SrCa2CdBr8 [P2/m]; r2SCAN+rVV10; hole eff. mass (11° from [101]): 2.5 m_0; hole eff. mass (14° from [10−1]): 7.1 m_0; hole eff. mass (b direction): 10 m_0